First-principles data

cubic Ti2Co6B (Fm-3m, No. 225) was studied in PET-OMat-S (machine-learned potential), where its bulk modulus B0 equals 204 GPa.

Within HSE06+D3, an atomically thin sheet of trigonal FeC6Sn2N6 (P-3, No. 147) (1 layer) is found to have a theoretical Eg (direct) of 5.152 eV.

LaPt2Zn4 (P42/mnm) was studied in HSE06 hybrid DFT (remark: doubtful: it includes the strain energy of another functional's geometry), where its formation enthalpy equals -0.78 eV per atom.

tetragonal Ca5PdAg4 (P4/mmm, No. 123) was studied in PET-OMAD-S (machine-learned potential), where its mean atomic volume equals 23.4 Å³ per atom.

The (110) surface of cubic ordered Ba0.5Sr0.25Ca0.25 (F-43m, No. 216) (13.3 Å film) was studied in r2SCAN meta-GGA, where its surface energy equals 0.38 J/m^2.

Mn_Li (site 2 of 2) in defect antifluorite Li6CoO4 (8.33% Mn) was studied in TASK, where its theoretical widest DOS gap near the Fermi level EF equals 0.906 eV and its theoretical E_LUMO − E_HOMO equals 0.906 eV.

The (110) surface of tetragonal SrH4N2 (I4_1/amd, No. 141) (5.8 Å film) was studied in rSCAN, where its electron affinity (EA) equals 1.63 eV.

Within PBEsol+D3, the (010) surface of monoclinic InGaPSb (Cm, No. 8) (8.5 Å film) is found to have an ionization potential (IP) of 4.86 eV.

A thin (100)-oriented layer of NbMo2Al8 (about 14 Å thick (on the ordered crystal's own axes)) was studied in rev-vdW-DF2, where its density of states within about 0.2 eV of the Fermi energy equals 0.418 states/eV per atom.

Within r2SCAN meta-GGA, the (010) surface of ScZrGe4 (Amm2) (3.8 Å film) is found to have an average distance from each atom to its closest neighbor of 2.558 Å, a film thickness (nucleus to nucleus) of 5.462 Å and a shortest interatomic distance of 2.436 Å.

The (001) surface of monoclinic lanthanum yttrium sulfide (LaYS3) (P2_1/m, No. 11) (15.6 Å film) was studied in HISS, where its theoretical Eg (direct) equals 2.420 eV.

The (10-10) surface of trigonal potassium hexachloroniobate(IV) (K2NbCl6) (P-3m1, No. 164) (11.9 Å film) was studied in r2SCAN meta-GGA, where its density of states within about 0.2 eV of the Fermi energy equals 1.206 states/eV per atom.

Within r2SCAN meta-GGA, Pt_Ir in half-Heusler TaIrGe (1 in 8) is found to have a unit-cell parameter a of 5.990 Å, an average distance from the dopant site to its 8 nearest neighbors of 2.620 Å and a relative change in mean atomic volume of 0.297 %.

V_Au (q = 0) (next to 8 Al and 3 Au) in trigonal CoAu3Al6 (P3m1, No. 156) (40-atom cell, from the pure elements) was studied in OFR2 (remark: doubtful: it includes the strain energy of another functional's geometry), where its energy of formation equals 1.32 eV.

Within rVV10, O_i (q = 0) in trigonal Hf3V2Se9Te (P3m1, No. 156) (45-atom cell) (remark: doubtful) is found to have a density of states within about 0.4 eV of the Fermi energy of 0.454 states/eV per atom, a spin polarisation near the Fermi level of 61.55 % and a net spin magnetic moment per cell of 7.004 μ_B.

Within HSE06+D3, ZrGeSeTe3 (Cmc21) is found to have a theoretical Eg (direct) of 1.189 eV.

Si substituting for Sb (site 3 of 3) in Ga4AlAs2Sb3 (Cm) (1 in 9) was studied in DFT-LDA (remark: doubtful: it includes the strain energy of another functional's geometry), where its substitution energy E_sub equals 0.75 eV.

Within optB86b-vdW, Li_Sn in rocksalt tin selenide (1 in 16) (remark: doubtful: it includes the strain energy of another functional's geometry) is found to have a substitution energy E_sub of -1.08 eV.

O_B in tetragonal dimanganese boride (Mn2B) (I4/mcm, No. 140) (12.5% O) was studied in DFT (PBEsol), where its density of states within about 0.4 eV of the Fermi energy equals 0.998 states/eV per atom.

The (11-20) surface of trigonal BaCu2Se2 (P-3m1, No. 164) (6.3 Å film) was studied in HSE06 hybrid DFT, where its average distance from each atom to its closest neighbor equals 2.582 Å, its film thickness (nucleus to nucleus) equals 4.625 Å and its shortest interatomic distance equals 2.415 Å.

The (11-20) surface of trigonal HgSbAs (P3m1, No. 156) (4.0 Å film) was studied in r2SCAN+SOC, where its ionization potential (IP) equals 4.72 eV.

Within r2SCAN+rVV10, rhombohedral Mo2SSe2Te (R3m, No. 160) is found to have a unit-cell parameter a of 3.329 Å and a c of 39.38 Å.

rhombohedral ZnSnSbBi (R3m, No. 160) was studied in MACE-MPA-0 (machine-learned potential), where its formation enthalpy equals 0.05 eV per atom.

monoclinic K4IrO4 (C2/m, No. 12) was studied in HSE06 hybrid DFT, where its theoretical widest DOS gap near the Fermi level EF equals 2.273 eV, its theoretical E_LUMO − E_HOMO equals 2.273 eV and its largest local magnetic moment (spin contribution) equals 1.432 μ_B.

S_O (site 3 of 4) in monoclinic Ba2ZnO3 (C2/c, No. 15) (1 in 12) was studied in AM05 (remark: doubtful: it includes the strain energy of another functional's geometry), where its substitution energy E_sub equals 1.97 eV.

La_Ca (site 2 of 3) in orthorhombic ordered Sr0.375Ca0.625 (Cmmm, No. 65) (1 in 20) was studied in HSE06 hybrid DFT, where its density of states within about 0.4 eV of the Fermi energy equals 0.978 states/eV per atom.

The (001) surface of monoclinic ScWN3 (P2_1/m, No. 11) (7.5 Å film) was studied in HLE16, where its theoretical Eg (direct) equals 1.851 eV.

Within DFT (PBEsol), a neutral Mg-on-Zr antisite (next to 4 Mg, 2 Sc and 6 Zr) in MgScZr2 (Pmm2) (32-atom cell, from the pure elements) is found to have an energy of formation of 0.25 eV.

Within r2SCAN+SOC, In_Ga in tetragonal Sc2ZnGa (P4/mmm, No. 123) (1 in 8) is found to have a density of states within about 0.4 eV of the Fermi energy of 0.588 states/eV per atom.

A neutral Ca vacancy in cotunnite-type CaH2 (Pnma) (24-atom cell) was studied in HSE06@PBE, where its theoretical widest DOS gap near the Fermi level EF equals 3.520 eV and its theoretical E_LUMO − E_HOMO equals 3.520 eV.

tetragonal Pt8CuAg3 (P-4m2, No. 115) was studied in EAM (force field) (remark: doubtful: the cell and its end members may not have kept one structure), where its mixing energy relative to Pt2Ag and Pt2Cu in the Fd-3m structure equals 3.551 meV atom⁻¹.

The (10-10) surface of trigonal La3Bi2Se (P-3m1, No. 164) (11.7 Å film) was studied in HSE06 hybrid DFT, where its theoretical E_gap equals 0.00 eV.